a Si dangling bond (backed by two C and one O) near the interface of SiO2 on 3C-SiC(001), 0.8 Å into the 3C-SiC from interface 1, total charge 0, reaction: Si• + H2 → Si-H + H by r2SCAN (remark: one path at one site in one model; the reactants have a lower arrangement; the same calculation in HSE06 missed its lab check) -> ΔE$_{IS}$ vs. DB⁰ + H$_{2}$(g) 0.79 eV